Calculated properties

According to GGA-PBEsol, strontium copper zirconium selenide (Sr2Cu2ZrSe5) [C2/m, No. 12] (-1.5% uniaxial strain along [010]) has a strain energy Es of 1.632 meV atom⁻¹ and an applied uniaxial stress (σ > 0 for tension) of -1.498 GPa. At the DFT-LDA level, L12 Pd3Sn [Pm-3m, No. 221] (-3% biaxial strain in the (111) plane) shows a strain energy Es of 32.84 meV atom⁻¹ and an average of the two in-plane principal stresses (tension taken as positive) of -12.29 GPa. At the SG4 level, tin lead selenide (Sn4PbSe5) [I4/m, No. 87] (+2.4% uniaxial strain along [100], other dimensions held) shows a strain energy Es of 5.602 meV atom⁻¹ and an applied uniaxial stress (σ > 0 for tension) of 2.738 GPa. According to GGA-PBEsol, hafnium zirconium oxide (Hf3ZrO8) [Amm2, No. 38] (+1% biaxial strain in the (001) plane) has a strain energy Es of 3.979 meV atom⁻¹ and an average of the two in-plane principal stresses (tension taken as positive) of 5.694 GPa. According to GFN1-xTB (tight binding), Al2Ga3P4Sb [R3m, No. 160] (-1.5% biaxial strain in the (11-20) plane) has a strain energy Es of 4.072 meV atom⁻¹ and an average of the two in-plane principal stresses (tension taken as positive) of -1.975 GPa. At the Stillinger-Weber (force field) level, Cd5SSe5Zn [P3m1, No. 156] (-2% biaxial strain in the (0001) plane) shows a strain energy Es of 8.410 meV atom⁻¹ and an average of the two in-plane principal stresses (tension taken as positive) of -2.631 GPa. At the DFT-LDA level, Se2Te4Zr3 [P-3m1, No. 164] (-2.25% biaxial strain in the (0001) plane) (remark: doubtful) shows a strain energy Es of 9.099 meV atom⁻¹. At the PET-OMat-S (machine-learned potential) level, Ge3Si10Sn [R3m, No. 160] (+1% biaxial strain in the (0001) plane) shows a strain energy Es of 2.240 meV atom⁻¹ and an average of the two in-plane principal stresses (tension taken as positive) of 1.617 GPa. According to MACE-MPA-0 (machine-learned potential), the Yb-Pt compound YbPt5 [P6/mmm, No. 191] (+2.4% uniaxial strain along [0001], other dimensions held) has a strain energy Es of 10.62 meV atom⁻¹ and an applied uniaxial stress (σ > 0 for tension) of 7.401 GPa. According to CHGNet 0.3.0 (machine-learned potential), ZnPbTi4N2 [P-6m2] (+0.8% biaxial strain in the (0001) plane) has a strain energy Es of 1.233 meV atom⁻¹ and an average of the two in-plane principal stresses (tension taken as positive) of 1.554 GPa. At the MEAM (force field) level, B20 AlPt (+1% uniaxial strain along [110]) shows a strain energy Es of 0.756 meV atom⁻¹ and an applied uniaxial stress (σ > 0 for tension) of 1.613 GPa. According to GGA-PBEsol, 51R-SiC [R3m] (+3.6% uniaxial strain along [0001], other dimensions held) has a strain energy Es of 21.52 meV atom⁻¹ and an applied uniaxial stress (σ > 0 for tension) of 18.04 GPa. At the GGA-PBEsol level, the Cr-Al compound CrAl3 [I4/mmm, No. 139] (+2% uniaxial strain along [001]) (remark: not the ground state) shows a strain energy Es of 3.231 meV atom⁻¹ and an applied uniaxial stress (σ > 0 for tension) of 3.733 GPa. At the MACE-MPA-0 (machine-learned potential) level, barium strontium platinum telluride (BaSr3Pt4Te4) [C2/m, No. 12] (-1% uniaxial strain along [010]) shows a strain energy Es of 0.418 meV atom⁻¹ and an applied uniaxial stress (σ > 0 for tension) of -0.487 GPa. According to r²SCAN, Al3As2GaP2 [Pm, No. 6] (-4.5% uniaxial strain along [010]) has a strain energy Es of 19.17 meV atom⁻¹ and an applied uniaxial stress (σ > 0 for tension) of -6.442 GPa. At the Stillinger-Weber (force field) level, cadmium mercury zinc telluride (CdHgZn2Te4) [Cm, No. 8] (+0.5% biaxial strain in the (001) plane) shows a strain energy Es of 0.351 meV atom⁻¹ and an average of the two in-plane principal stresses (tension taken as positive) of 0.358 GPa. At the CHGNet 0.3.0 (machine-learned potential) level, A15 AuV3 (+1% uniaxial strain along [001], other dimensions held) shows a strain energy Es of 1.565 meV atom⁻¹ and an applied uniaxial stress (σ > 0 for tension) of 3.733 GPa. According to r²SCAN, the Ti-Fe-Ir-Pt compound Ti8Fe6IrPt [I4/mmm, No. 139] (-3% biaxial strain in the (110) plane, other dimensions held) (remark: doubtful) has a strain energy Es of 39.53 meV atom⁻¹. According to SevenNet-0 (machine-learned potential), wurtzite GaP [P63mc] (+2.25% shear strain between [1-100] and [11-20]) has a strain energy Es of 0.946 meV atom⁻¹ and a shear component of the stress tensor of 0.651 GPa. At the GGA-PBEsol level, As2GaIn3Sb2 [Pmm2, No. 25] (+3% biaxial strain in the (001) plane) shows a strain energy Es of 10.58 meV atom⁻¹ and an average of the two in-plane principal stresses (tension taken as positive) of 1.810 GPa. At the r²SCAN level, lead cadmium telluride (Pb4CdTe5) [I4/mmm, No. 139] (-2% biaxial strain in the (001) plane) shows a strain energy Es of 10.43 meV atom⁻¹ and an average of the two in-plane principal stresses (tension taken as positive) of -2.569 GPa. According to r²SCAN, indium gallium antimonide (InGaSb2) [P4/mmm, No. 123] (+2% uniaxial strain along [110]) (remark: doubtful: the k-mesh, or the interpolation on it, may be too coarse) has a strain energy Es of 3.483 meV atom⁻¹ and an applied uniaxial stress (σ > 0 for tension) of 1.843 GPa. At the PET-OMat-S (machine-learned potential) level, beryllium mercury telluride (BeHg4Te5) [I-4, No. 82] (+0.8% biaxial strain in the (001) plane) shows a strain energy Es of 0.525 meV atom⁻¹ and an average of the two in-plane principal stresses (tension taken as positive) of 0.320 GPa. At the PET-OMAD-S (machine-learned potential) level, GePb4S5 [I4, No. 79] (-2.4% biaxial strain in the (001) plane) shows a strain energy Es of 13.71 meV atom⁻¹ and an average of the two in-plane principal stresses (tension taken as positive) of -3.904 GPa.